DFT results

| compound | space group | system | functional | remark | result |
|---|---|---|---|---|---|
| Cs2RbFeF6 | Fm-3m | neutral F vacancy, 30-atom cell | r2SCAN meta-GGA | - | net spin moment of the cell 14 μB |
| Mg2BiPO6 | Cmcm | Si substituting for Bi, 1 in 4 | r2SCAN meta-GGA | - | net spin moment of the cell 1 μB; largest spin moment on one atom 0.182 μB |
| Al2NP | Pmn21 | neutral H_i center, 32-atom cell | r2SCAN meta-GGA | doubtful: the moment doesn't fit the electron count, so bands are partly filled on this k-mesh | net spin moment of the cell 0.556 μB; largest spin moment on one atom 0.076 μB |
| AgCu2PS4 | Pmn21 | Co_Ag center, 1 in 4 | DFT (PBEsol) | - | net spin moment of the cell 2 μB; largest spin moment on one atom 1.518 μB |